{"compound": "wurtzite AlN with Mg on 25% of the cation sites and Zr on 25% of the cation sites, with the dopants filling whole columns along c", "system": "stress-free, Al24Mg12Zr12N48 cell", "method": "DFT (LDA)", "clamped static relative permittivity perpendicular to the c axis": 10.14, "ε_zz (static, z ∥ c) at constant strain": 17.84}
{"compound": "Zn and Zr co-doped wurtzite GaN (16.7% and 16.7% of cation sites, respectively)", "system": "(0001) film at -2% biaxial strain, one quasi-random Ga32Zn8Zr8N48 cell", "method": "DFT (LDA)", "remark": "not checked against measurements", "clamped static relative permittivity perpendicular to the c axis": 11.36, "ε_zz (static, z ∥ c) at constant strain": 14.04}
{"compound": "wurtzite-structure ZnO with 4.17% of its cation sites occupied by Be", "system": "stress-free, one quasi-random Zn46Be2O48 cell", "method": "hybrid DFT (HSE06)", "remark": "not checked against measurements", "clamped static relative permittivity perpendicular to the c axis": 8.17, "ε_zz (static, z ∥ c) at constant strain": 9.05}
{"compound": "wurtzite Al0.67Sc0.33N with La on 8.33% of the cation sites", "system": "(0001) film at +3% biaxial strain, one quasi-random Al28Sc16La4N48 cell", "method": "DFT (r2SCAN)", "remark": "not checked against measurements", "clamped static relative permittivity perpendicular to the c axis": 11.77, "ε_zz (static, z ∥ c) at constant strain": 18.04}